Calculations on Li2TiN2 in P-3m1 with r2SCAN meta-GGA yield a crystal density of 3.397 g cm⁻³, a mean nearest-neighbour (NN) spacing of 1.996 Å, an a-axis length of 3.070 Å, a unit cell dimension c of 5.376 Å and a mean distance d_avg of the 6 nearest atoms from the Ti site of 2.108 Å. With HSE03, we obtain for Nb3VCN2 in Immm a calculated bandgap of 0.00 eV. With optB88-vdW, we obtain for KGeO6I in P312 (-1.2% uniaxial strain along [1-100]) a volume of 15.4 Å3/atom. Calculations on Y2PtAl in Amm2 with HSE06 hybrid DFT yield a volume of 23.5 Å3/atom. Calculations on MoFeCoPb in F-43m with PBEsol+DMFT yield a highest long-lived on-site d-electron moment in the paramagnetic (PM) phase of 1.650 μ_B and a largest instantaneous d-shell magnetic moment of 2.184 μ_B. With GGA-PBEsol, we obtain for ordered Ba0.5Ca0.5S in R-3m (remark: without LO-TO splitting) a highest-frequency Γ mode without LO–TO splitting of 245 cm⁻¹. With DFT-LDA, we obtain for NbO2 in Pa-3 (remark: doubtful: it includes the strain energy of another functional's geometry) an enthalpy of formation of -2.72 eV per atom. Experiment gives NbO2 (α, I41/a) a formation enthalpy of -795.3 kJ/mol, or -2.748 eV/atom (298 K). Calculations on TaVCu6Zn4 in I4/mmm with HSE06 hybrid DFT yield a volume of 13.3 Å3/atom.